Simulation summary

formula	space group	method	spin magnetisation [T]
Co2Ta4N	Fd-3m	r²SCAN + SOC	0.36